First-principles data

An oxygen-on-phosphorus substitution (site 3 of 3) in rhombohedral Ga$_4$Al$_3$P$_7$ [R3, no. 146] (1 in 21) was studied in MACE-MPA-0 (machine-learned potential), where its substitutional energy equals -1.04 eV.

A thin (110)-oriented layer of SrZrPt$_2$ (about 10 Å thick (on the ordered crystal's own axes)) was studied in GGA-PBEsol, where its work function equals 3.05 eV.

Within optPBE-vdW, the (010) face of orthorhombic Ca$_3$Al$_2$Si$_2$ [Immm, no. 71] (11.1 Å film) (remark: doubtful: it includes the strain energy of another functional's geometry) is found to have a surface energy of 1.02 J m⁻².

Within HSE06 hybrid DFT, the (10-10) face of rhombohedral Y$_4$PdZn$_2$Al [R-3m, no. 166] (4.3 Å film) is found to have a calculated electronic band gap of 0.00 eV.

Sc6SiAs2Se3 [C2/m] was studied in r2SCAN+SOC, where its density of states N(E) averaged over approximately E$_F$ ± 0.4 eV equals 0.333 states/eV per atom.

Within MACE-MPA-0 (machine-learned potential), orthorhombic ordered PdNiSn$_{0.25}$Ge$_{0.75}$ [Fmm2, no. 42] is found to have a G$_{VRH}$ of 29.11 GPa, a modulus of elasticity (Hill average) of 81.96 GPa, a maximum phonon frequency at Γ (simulation cell) of 287.5 cm⁻¹, an E$_{mix}$ (ref. PdNiSn and PdNiGe, both P21/m) of 21.81 meV/atom, a Poisson's ratio (Voigt–Reuss–Hill average) of 0.407 and a polycrystalline P-wave velocity of 4.440 km/s.

Within r2SCAN meta-GGA, the (110) face of triclinic RhBi$_2$ (9.7 Å film) is found to have a work function of 4.14 eV.

A niobium-on-scandium substitution (next to 10 Al and 3 Cu) in orthorhombic Sc$_2$PdCuAl$_4$ [Amm2, no. 38] (1 in 8) was studied in DFT-LDA (remark: doubtful: it includes the strain energy of another functional's geometry), where its substitutional energy equals 1.24 eV.

Within BEEF-vdW, orthorhombic Ba$_5$SbP$_2$ [Fmmm, no. 69] is found to have a density of states N(E) averaged over approximately E$_F$ ± 0.4 eV of 0.569 states/eV per atom.

Within r2SCAN+D3(BJ), the (001) face of orthorhombic antiperovskite Ba$_3$GeO (11.2 Å film) is found to have a VBM depth below vacuum of 1.76 eV.

The (110) face of thortveitite-type Ca$_2$As$_2$O$_7$ (11.1 Å film) was studied in HSE06 hybrid DFT (remark: doubtful: the cells may differ in a second way, such as a distortion that only some of them made, so their differences needn't come from the stated change), where its calculated smallest direct gap equals 5.675 eV.

The (110) surface of RuPt8 [I4/mmm] (5.9 Å film) was studied in r2SCAN meta-GGA, where its average nearest-neighbor distance equals 2.700 Å, its film thickness measured between the outermost atomic centers equals 3.796 Å and its minimum interatomic distance equals 2.692 Å.